DFT results

Compound  System  Theory  Remark  Principal ²⁷Al hyperfine coupling of smallest magnitude [MHz]  Aluminum-27 A-tensor principal value ranked second by magnitude [MHz]  ²⁷Al principal hyperfine constant Aii (largest in magnitude) [MHz]
aluminum nitride  Hf–vacancy complex (Hf_Al–V_Al), charge 0, spin 1, about Cs symmetry, nucleus: Al with 4 N at 1.87 to 1.89 Å, 1.87 Å from the atom with the most spin, mean of 2 alike, the lower in isotropic coupling's size of 2 such  HSE06  the isotropic part lacks core polarization  -13.4  -15.1  -15.3
corundum (alumina)  C–Y complex (C_O–Y_Al), charge +1, spin 1/2, about C1 symmetry, nucleus: Al with 6 O at 1.84 to 1.97 Å, 2.88 Å from the atom with the most spin  HSE06  a lower, rearranged state exists; the isotropic part lacks core polarization  16.8  17.5  22.5